Calculated properties

Calculations on KY(CO3)2 [P312] with r2SCAN yield an electronic dielectric constant of 2.52, a lowest optical phonon frequency at Γ of 83 1/cm, a highest zone-centre phonon wavenumber with the longitudinal-optical (LO) correction of 1576 1/cm and a mean polar phonon frequency of 143 1/cm.
With r2SCAN+rVV10, we obtain for zirconium tin selenide (ZrSnSe4) [Cmc21] a net magnetic moment μ of 0.00 Bohr magnetons per atom.